Q: What does PBEsol ΔSCF on r2SCAN+rVV10 geometries give for a surface Ir atom (bonded to O and 9 Ir, and to O of the adsorbate; 1.2 Å below the adsorbate-free surface's top heavy atom; one of 4 alike) beside reacted O3 (split into O2 (on Ir) and O (on Ir)) on Ir(111) surface with a 1/4 ML (2×2) oxygen overlayer in fcc hollow sites (coverage = 0.98/nm2) (remark: other products may be lower)?
A: The binding energy of the Ir 4f7/2 photoemission line (zero at the Fermi level, calibrated using one measured line) is 61.00 eV and the Ir 4f7/2 core-level shift with respect to the substrate line is 0.19 eV.